compound; symmetry; functional; palladium 4d occupation number per atom; E_F-referenced center of mass of the occupied Pd 4d partial DOS [eV]; gold 5d occupation number per atom; E_F-referenced center of mass of the occupied Au 5d partial DOS [eV]; bismuth 6s occupation number per atom; E_F-referenced center of mass of the occupied Bi 6s partial DOS [eV]
Pd6AuBi; Fm-3m; r2SCAN; 9.4; -2.41; 9.7; -4.04; 1.7; -11.43